Computed values

Formula  Space group  Case  Theory  Remark  Result  observed
A15 PdV3  -  -  PBEsol  -  highest Gamma-point phonon wavenumber of the calculated cell 266.8 cm-1; νH 0.327; polycrystalline longitudinal sound velocity 6.398 km/s; polycrystalline transverse sound velocity 3.246 km/s; Debye temperature derived from elastic moduli 456.0 K  -
K2MgBr2I2  I4/mmm  -  HSE06  -  highest Gamma-point phonon wavenumber of the calculated cell 196.3 cm-1  -
Na3H2F  P-3m1  -  PBEsol  -  highest Gamma-point phonon wavenumber of the calculated cell 908.2 cm-1  -
manganese monoxide  Cmc21  (001) in-plane biaxial strain of -3%, no out-of-plane cell relaxation  r2SCAN  -  highest Gamma-point phonon wavenumber of the calculated cell 549.2 cm-1; maximum local spin moment 3.981 μB; elastic strain energy 17.97 meV/atom; mean in-plane stress (negative in compression) -7.806 GPa  unstrained MnO (Fm-3m): ordered moment 5 μB (for Mn, neutron diffraction)
AgAu  C2/m  -  EAM (force field)  -  highest Gamma-point phonon wavenumber of the calculated cell 156.7 cm-1  -
PdNiNb2Ta2  P4mm  -  r2SCAN  doubtful: the k-mesh, or the interpolation on it, may be too coarse  highest Gamma-point phonon wavenumber of the calculated cell 250.8 cm-1  -
PbRbSbBr4Cl2  C2  -  PBEsol  -  highest Gamma-point phonon wavenumber of the calculated cell 214.6 cm-1; energy relative to the composition-weighted average of RbPbSbCl6 and RbPbSbBr6 in their P312 forms -0.688 meV/atom  -
HgLiFrTe2  I-4m2  -  PBEsol  doubtful: two programs disagree under PBEsol  highest Gamma-point phonon wavenumber of the calculated cell 270.0 cm-1  -
Cd3BeSe4  P-43m  -  PBEsol  -  highest Gamma-point phonon wavenumber of the calculated cell 434.1 cm-1; energy relative to the composition-weighted average of BeSe and CdSe in their F-43m forms 36.78 meV/atom  -
Os2MnV2  I4mm  -  PET-OMat-S (machine-learned potential)  -  highest Gamma-point phonon wavenumber of the calculated cell 290.9 cm-1; energy relative to the composition-weighted average of V2Mn3 and V2Os3 in their I4/mmm forms -64.06 meV/atom  -
Mn4Pd3Pt  I4/mmm  -2.4% uniaxial deformation along [100]  SevenNet-0 (machine-learned potential)  -  highest Gamma-point phonon wavenumber of the calculated cell 225.2 cm-1; elastic strain energy 1.706 meV/atom; stress along the uniaxial loading direction (positive for tension) -1.778 GPa  -
SnCdCu2TeS3  Cm  -  r2SCAN  -  highest Gamma-point phonon wavenumber of the calculated cell 323.8 cm-1; energy relative to the composition-weighted average of Cu2CdSnTe4 and Cu2CdSnS4 in their I-42m forms 27.95 meV/atom  -
InCo2Hf  Immm  -  MACE-MPA-0 (machine-learned potential)  -  highest Gamma-point phonon wavenumber of the calculated cell 223.3 cm-1  -
SiGeS2Se2  P1  -  r2SCAN  -  highest Gamma-point phonon wavenumber of the calculated cell 527.0 cm-1; energy relative to the composition-weighted average of GeSSe and SiSSe in their Cc forms -4.431 meV/atom  -
ZnBeSe2  P-4m2  -  PBEsol  -  highest Gamma-point phonon wavenumber of the calculated cell 516.1 cm-1; energy relative to the composition-weighted average of ZnSe and BeSe in their F-43m forms 25.16 meV/atom  -
PbSnGe2CSi3  Pm  -  HSE06  -  highest Gamma-point phonon wavenumber of the calculated cell 891.0 cm-1  -
ordered Sn0.25Si0.25Ge0.5  Pmn21  -  GFN1-xTB (tight binding)  -  highest Gamma-point phonon wavenumber of the calculated cell 360.6 cm-1; energy relative to the composition-weighted average of SnGe and SiGe in their Pmna forms 33.28 meV/atom  -
BiSb3S4F4  Pm  -  PET-MAD-S 1.6+D3(BJ) (machine-learned potential)  -  highest Gamma-point phonon wavenumber of the calculated cell 345.6 cm-1  -
AlWNb  Imma  -  MACE-MPA-0 (machine-learned potential)  -  highest Gamma-point phonon wavenumber of the calculated cell 402.3 cm-1  -
Cs2AsNO6  Pmm2  -  PBEsol  -  highest Gamma-point phonon wavenumber of the calculated cell 1360 cm-1  -
AgMgS2O6  C2/m  -  SevenNet-l3i5 (machine-learned potential)  -  highest Gamma-point phonon wavenumber of the calculated cell 1065 cm-1  -
RhAgRbKF6  F-43m  -  r2SCAN  -  highest Gamma-point phonon wavenumber of the calculated cell 516.7 cm-1  -
bismuth oxysulphide  Fmmm  -  MACE-MPA-0 (machine-learned potential)  -  highest Gamma-point phonon wavenumber of the calculated cell 493.9 cm-1  -
Hg2Cd4Se4TeS  Cm  -  r2SCAN  -  highest Gamma-point phonon wavenumber of the calculated cell 253.9 cm-1; energy relative to the composition-weighted average of Cd2HgSe2Te and Cd2HgSe2S in their Cm forms 4.341 meV/atom  -
Hg2NiCo  P4/mmm  -  MACE-MPA-0 (machine-learned potential)  -  highest Gamma-point phonon wavenumber of the calculated cell 167.3 cm-1  -
Na2BaSrAs2  P-4m2  -  r2SCAN  -  highest Gamma-point phonon wavenumber of the calculated cell 178.4 cm-1; energy relative to the composition-weighted average of NaSrAs and NaBaAs in their F-43m forms 6.025 meV/atom  -
Cu4K4Se3S  Imm2  -  HSE06  -  highest Gamma-point phonon wavenumber of the calculated cell 267.1 cm-1; energy relative to the composition-weighted average of KCuSe and KCuS in their P63/mmc forms 3.793 meV/atom  -
bismuth disulfide  P21  -  PET-OMat-S+D3(BJ) (machine-learned potential)  -  highest Gamma-point phonon wavenumber of the calculated cell 467.9 cm-1  -
BiAgBaS3  P21/m  -  HSE06  -  highest Gamma-point phonon wavenumber of the calculated cell 263.1 cm-1  -
Bi2S2BrCl  Pmm2  -  rev-vdW-DF2  -  highest Gamma-point phonon wavenumber of the calculated cell 267.1 cm-1  -
VLiSeS2  Cm  -  PBEsol  doubtful: it relaxed to a cell whose proportions differ from the given one's by over 8%  highest Gamma-point phonon wavenumber of the calculated cell 508.3 cm-1; energy relative to the composition-weighted average of LiVSe3 and LiVS3 in their Cm forms -12.18 meV/atom  -
NaKAsH  P3m1  -  PBEsol  -  highest Gamma-point phonon wavenumber of the calculated cell 1933 cm-1  -